DFT results

Hf1 Se3 Sn1 (space group #62)
functional: r²SCAN+rVV10
density: 6.61 g/cm³
energy above competing phases: 1 meV/atom
cohesive energy: 4.77 eV/atom

ScNi2B2C (scandium nickel borocarbide) (space group #139)
functional: r2SCAN
magnetic moment: 0.00 μB per atom

F10 Mn2 O2 Rb6 Zr1 (space group #139)
functional: PBEsol+U
static dielectric constant: 16.5

MgMoN2 (space group P63/mmc)
functional: r²SCAN+rVV10
bulk modulus: 269 GPa

MgZn4Te5 (space group P3m1)
functional: HSE06
calculated band gap: 2.29 eV

Ge1 K2 Te4 (space group #62), temperature: 300
functional: Boltzmann equation in PET-MAD, on a structure that the potential relaxed and DFT didn't
mean width of the phonons, as a share of their frequency, at 300 K by the Boltzmann equation in a learned potential: 9.37 %

Ga2 P4 Sn1 Zn1 (space group #111)
functional: r2SCAN
density: 4.34 g/cm³
energy above competing phases: 8 meV/atom
cohesive energy: 3.39 eV/atom

B1 Sn3 Zr5 (space group #193), spin-orbit: if heavy
functional: the bands' velocities (r²SCAN, with PBEsol's spin-orbit correction)
plasma energy in r2SCAN, with any correction for spin-orbit coupling: 2.67 eV